Sb₁₄B₁₉N₁₉Te₁₄S₇ (P3)
functional: r2SCAN+rVV10
net magnetization: 0.00 Bohr magnetons per atom

ZrC₂O₆ (P1̄)
functional: r2SCAN+rVV10
formation enthalpy: -2.14 eV/atom

Ba₄Mo₂ReO₁₂ (R3̄m)
functional: r2SCAN+U
bulk elastic modulus: 121 GPa

Bi₂SbO₂S₂F (I4mm)
functional: r2SCAN+rVV10
volumetric mass density: 7.46 g/cm3
cohesive energy (E_coh): 3.77 eV/atom